First-principles data

amorphous organosilicate dielectric (SiCOH) averaging 0.67 methyl groups per silicon atom (simulated as Si27C18O45H54), one Xe atom, at the TS, bottleneck of one cell, d(center–nearest atom) = 1.86 Å in the unperturbed host, guest–host d_min = 3.00 Å for Xe···H / r2SCAN+rVV10 (remark: the glass is a bond-switching model; one of the path's saddles is unconfirmed, so the barrier may be too low; a lower path may be missing) / harmonic wavenumber ν̃ of the highest-frequency guest mode in a rigid glass matrix 70 cm^-1 / 2nd highest harmonic eigenfrequency of the guest with the glass immobilised 60 cm^-1
α-Al2O3 [R-3c], Cl on O's site next to a vacancy of Al, charge -1, spin 1/2, about C1 symmetry, nucleus: O with 3 Al at 1.88 to 1.95 Å, with the most spin / r2SCAN on HSE06 geometries / eQV_zz/h at the ¹⁷O nucleus -10.9 MHz / spin density integrated over the atom's Voronoi cell 0.687 electrons
Br in place of one Co atom 0.2 Å below the Al/Co-terminated CoAl(110) surface, Br relaxes off the site / BEEF-vdW on rescaled rev-vdW-DF2 geometries (remark: the same calculation in rev-vdW-DF2 missed its lab check on pure metals) / substitutional defect formation energy E_f (Br source: gaseous HBr − ½ H2, Co sink: ferromagnetic solid Co) -1.03 eV / segregation energy relative to the equivalent site 4.1 Å below the surface (negative if this site is favored) -6.88 eV
cobalt (0001) substrate carrying an adsorbed layer of atomic aluminum, slab cell with a surface area of 0.85 nm² / r2SCAN+rVV10//rev-vdW-DF2 (remark: not checked against measurements; its magnetic state may differ from rev-vdW-DF2's) / E_form per adsorbate (mean, 9.4 nm⁻², μ_Al = bulk Al) -0.62 eV / E_form per adsorbate (mean, 11.8 nm⁻², μ_Al = bulk Al) -0.67 eV / E_form per adsorbate (mean, 14.1 nm⁻², μ_Al = bulk Al) -0.68 eV / E_form per adsorbate (mean, 15.3 nm⁻², μ_Al = bulk Al) -0.64 eV / E_form per adsorbate (mean, 18.8 nm⁻², μ_Al = bulk Al) -0.31 eV
vitreous SiO2, one Kr atom, min.-energy site, 1 cell, d(center–nearest atom) = 3.54 Å in pristine glass, min. contact d(Kr···O) = 3.55 Å / PBE0-D3(BJ) on r2SCAN+rVV10 geometries (remark: not checked against measurements; a learned potential made the glass) / ΔE_sol (free gas → dissolved state, negative if exothermic) -0.37 eV
c-ZrO2 (111) slab in vacuum (Fm-3m, 5 cation layers), at -3% biaxial strain, bare, held to its symmetry / r2SCAN+rVV10 (remark: not checked against measurements) / σxx of the identically strained bulk (x ∥ 6.97 Å in-plane lattice vector, tensile > 0) -10.34 GPa / tension-positive in-plane stress of the strain-matched bulk at right angles to the 6.97 Å cell edge -10.36 GPa / unsigned in-plane shear stress of the strain-matched bulk in the direction of the 6.97 Å cell edge 0.03 GPa
amorphous 2:1:1 indium-gallium-zinc oxide, Zn atom (bonded to 5 O; 2.62 Å from the defect) at an O vacancy holding one H (charge -1; as H on metal; the missing O was bonded to 1 In, 1 Ga and 1 Zn; nearest metals In at 2.2 Å, In at 2.6 Å, Ga at 3.3 Å, Zn at 3.6 Å and Ga at 3.8 Å) / HSE06 on r2SCAN geometries (remark: such values missed their lab check; a learned potential made the glass; it may ionize in a larger cell; metals trap two of the electrons, and in HSE06 such forms are almost never as stable as charge +1; includes a lasting rearrangement of the glass) / ⁶⁷Zn quadrupolar coupling constant C_Q 22.3 MHz
bilayer of H-MoSTe (Te-Mo-S from the bottom) on WSe2 midway between AbA BaB and AbA CbC stacking, sites labeled bottom to top, uppercase for anions and lowercase for cations, strained to the same lattice parameter / HSE06-D3(BJ) on r2SCAN+rVV10 geometries (remark: not checked against measurements) / electrostatic potential jump from the vacuum below to the vacuum above -1535.2 mV
gas-phase ligand-exchange reaction SiBr4 + Si2H6 → SiHBr3 + SiH3SiH2Br / transition-state theory with Eckart tunneling on ωB97M-V//ωB97X-D3(BJ) (remark: not checked against measurements) / decadic logarithm of the fraction of reactive collisions in the infinite-pressure limit at 100 °C -29.3 / decadic logarithm of the fraction of reactive collisions in the infinite-pressure limit at 200 °C -24.2 / decadic logarithm of the fraction of reactive collisions in the infinite-pressure limit at 300 °C -20.8 / decadic logarithm of the fraction of reactive collisions in the infinite-pressure limit at 400 °C -18.4
a-Si:H (10% H, H12Si108 cell), reaction Si-Si + HF → Si-F + H-Si of one molecule with one Si-Si bond, one site selected for a low TS, d(Si–Si) = 2.45 Å, neighbors: 4 Si (attacked atom), 4 Si (leaving atom), angles to the bond at the leaving atom = 102°, 114°, 118° / r2SCAN+rVV10 (remark: this method missed its lab check on reaction energies; a learned potential made the glass; some cells of the glass have a lower form) / overall reaction energy from the free gas molecule and guest-free glass to the product (negative if downhill) -0.82 eV
F-transfer step from adsorbed SiF3 to the Mo(111) surface, SiF3* → SiF2* + F* / rev-vdW-DF2 (remark: not checked against measurements) / reaction energy for separately adsorbed reactants and products 0.00 eV
Al2O3 on Si(001), mean line of the regular Al atoms inside the amorphous Al2O3 in a stack / PBEsol ΔSCF on HSE06 geometries (remark: one small model of the interface) / binding energy of the aluminum 2p core level with respect to the top of the silicon valence band, calibrated on one measured line 75.21 eV